optB88-vdW//rev-vdW-DF2 gives the reaction Ru(MeCp)* → Ru(cyclo[C(CH2)CHCHCHCH])* + H* on Ru(0001) (remark: this method puts whole depositions too far uphill) a reaction energy with each species adsorbed separately of 0.14 eV.
r2SCAN+rVV10//rev-vdW-DF2 predicts that the elementary step CH2CHCHCH2* + * → CH2CHCCH2* + H* on Mo(110) (remark: not checked against measurements) has a reaction energy with each species adsorbed separately of -0.62 eV.